## bare W(110) versus amorphous SiO2 with 4.1 OH per nm², initial uptake of bis(acetylacetonato)dicarbonylruthenium with no inhibitor, precursor at 10 Pa
transition-state theory on optB88-vdW//r2SCAN+rVV10 (no better than guessing on published processes) results
remark: r2SCAN+rVV10 missed its lab check on sticking probabilities; first steps on ideal surfaces, not a film's selectivity; one patch of a glass that a learned potential made; the slab has a lower form; this approach missed its lab check on selectivity; uptake on SiO2 is rough; uptake on W(110) may be too high
decadic logarithm of the uptake rate ratio r(W(110))/r(SiO₂) at 250 °C: 9.8
decadic logarithm of the uptake rate ratio r(W(110))/r(SiO₂) at 350 °C: 8.8